First-principles data

[r2SCAN+U] MgV2O4 in #88: mean Bader effective charge QB of Mg = 1.75 e, mean Bader effective charge QB of V = 1.93 e, mean Bader effective charge QB of O = -1.40 e
[r²SCAN] Sc5Zr3 in #31: largest sphere-integrated spin magnetic moment = 0.15 μ_B, altermagnetic stabilisation energy, min E_other − min EAM = -2.0 meV per magnetic atom
[r2SCAN+rVV10] Ba2CaSnSe4 in P2/m: Vzz at the Ca nucleus = 0.58 ×10²¹ V/m², EFG asymmetry parameter η at the Ca site = 0.01, absolute value of the nuclear quadrupole coupling constant of calcium = 0.573 MHz, Ca NQR frequency ν_NQR (highest line) = 0.123 MHz, Vzz at the Sn nucleus = 0.35 ×10²¹ V/m², EFG asymmetry parameter η at the Sn site = 0.17
[r2SCAN+rVV10] Ba5PuS6 in #12: atomic volume = 30.7 Å3/atom
[r²SCAN] Ba2Pt3Ga5 in Ibam: ρλ along the worst axis = 45.0 ×10⁻¹⁶ Ω m²
[r²SCAN] VNi12Ga3 in #123: atomic volume = 11.0 Å3/atom
[r²SCAN] Ca2CuAu6 in #164: ε2 at 3 eV excluding the intraband (Drude) term = 6.4, ε2 at 5 eV excluding the intraband (Drude) term = 5.4
[r2SCAN+rVV10] C14H14MnN2O5S2 in #15: asymptotic Curie temperature = 0.18 K
[r²SCAN] Sc2FeIrGa4 in Amm2: occupation n_3d per Sc atom = 1.8, Sc 3d-band center vs. EF (occupied states) = -2.06 eV, occupation n_3d per Fe atom = 6.7, Fe 3d-band center vs. EF (occupied states) = -2.58 eV, occupation n_5d per Ir atom = 8.1, Ir 5d-band center vs. EF (occupied states) = -2.91 eV
[r²SCAN] α-ReO2: Re 5d contribution to N(EF) in states per eV per Re atom = 0.22, O 2p contribution to N(EF) in states per eV per O atom = 0.025
[r²SCAN] Ba3Tc2O9 in #166: atomic volume = 13.9 Å3/atom
[r²SCAN] VWC in #156: N(EF) with SOC = 0.46 per eV per atom, spin-orbit-corrected cohesive energy E_coh = 6.94 eV per atom
[r2SCAN+rVV10] Zn3AsBr3 in Pm: atomic volume = 26.6 Å3/atom
[r²SCAN] NaLiCuF4 in #74: electron density-of-states effective mass = 9.7 mₑ, effective density of states at the conduction band edge at 300 K = 7.6e+20 per cm³, ΔE to next CB (same spin) = 0.11 eV, mh = 5.1 mₑ, density-of-states mass md* for holes = 13 mₑ, VB effective density of states at 300 K = 1.2e+21 per cm³
[r²SCAN] Pt6Cu5Al in #65: stiffness coefficient c11 = 300 GPa, stiffness coefficient c12 = 171 GPa, stiffness coefficient c13 = 192 GPa, stiffness coefficient c22 = 299 GPa, stiffness coefficient c23 = 194 GPa, stiffness coefficient c33 = 233 GPa
[r²SCAN] BaPt4B in #191: occupation n_5p per Ba atom = 6.0, Ba 5p-band center vs. EF (occupied states) = -12.87 eV, occupation n_5d per Pt atom = 9.0, Pt 5d-band center vs. EF (occupied states) = -3.08 eV, occupation n_2p per B atom = 2.6, B 2p-band center vs. EF (occupied states) = -5.01 eV
[r²SCAN] C18H13BrO2S in P21: r2SCAN gap without SOC = 2.11 eV
[r²SCAN] Zr4InGeC2 in #187: interband ε2 averaged over 800–2500 nm = 28
[r²SCAN] LaAu3 in #225: La 5d contribution to N(EF) in states per eV per La atom = 0.42, La 4f contribution to N(EF) in states per eV per La atom = 0.068, Au 5d contribution to N(EF) in states per eV per Au atom = 0.027
[r2SCAN+rVV10 shifted to the HSE06 gap] CsErSiS4 in #19 (remark: 4f levels left out): direct absorption edge (α = 1 μm⁻¹) = 4.22 eV, computed absorption onset relative to the band gap = 0.26 eV, direct absorption edge (α = 10 μm⁻¹) = 4.61 eV, direct-transition absorption coefficient α(589 nm) = 0.00 per μm, ideal PCE at 0.5 μm absorber thickness (direct transitions only) = 0.0 %
[r2SCAN+rVV10] SrCaBi2 in P4/mmm: Sr 4d contribution to N(EF) in states per eV per Sr atom = 0.16, Ca 3d contribution to N(EF) in states per eV per Ca atom = 0.15, Bi 6s contribution to N(EF) in states per eV per Bi atom = 0.018, Bi 6p contribution to N(EF) in states per eV per Bi atom = 0.47
[HSE06] TlBiMgBr6 in #163: computed energy gap = 3.68 eV
[r²SCAN] MnCo2Pt8 in #12: magnitude of the Mn spin magnetic moment with spin-orbit coupling = 4.04 μ_B, magnitude of the Co spin magnetic moment with spin-orbit coupling = 2.26 μ_B, magnitude of the Pt spin magnetic moment with spin-orbit coupling = 0.26 μ_B, net spin moment μS from a spin-orbit calculation = 10.43 μB per formula unit
[r²SCAN] Ni2PtZn in #119: μ0M = 0.35 T, spin polarisation at the Fermi level = -62 %